First-principles data

Formula & Symmetry & System & Method & Remark & Result \\
\hline
Rh$_{2}$NiAl$_{4}$ & R$\bar{3}$m & neutral Ni self-interstitial, 28-atom supercell, referenced to the pure elements & PBEsol & - & formation energy -1.17 eV \\
TaNbCu3Al3 & P4mm & neutral aluminum-on-niobium antisite, 32 atoms/cell & rev-vdW-DF2 & - & density of states within about 0.4 eV of the Fermi level 0.480 states/eV per atom \\
6H-ZnS & P6$_{3}$mc & Be substituting for Zn (site 2 of 3), 1/18 substitution & r2SCAN & - & lattice constant a 3.787 Å; lattice constant c 18.58 Å; mean distance from the doped site to its 4 nearest neighbours 2.156 Å; change in volume per atom -1.534 % \\
CaTaPd6 & P4/mmm & - & HSE06 & doubtful & density of states within about 0.4 eV of the Fermi level 0.161 states/eV per atom \\
BaIrP & Cmce & (110) surface plane, 9.1 Å thick film & PBEsol & - & work function 3.01 eV \\
Mg$_{3}$Cd$_{3}$Se$_{4}$Te$_{2}$ & P1 & neutral Cd vacancy (site 2 of 3), 24-atom supercell, referenced to the pure elements & vdW-DF2 & doubtful: it includes the strain energy of another functional's geometry & formation energy 2.88 eV \\
CaAu$_{6}$Zn$_{6}$ & C2/m & - & HSE12s & - & density of states within about 0.4 eV of the Fermi level 0.249 states/eV per atom \\
Ba3Sc2TaO9 & P-3m1 & neutral Ba vacancy (site 2 of 2), 30-atom cell, from the pure elements & r2SCAN+SOC & - & formation energy 10.20 eV \\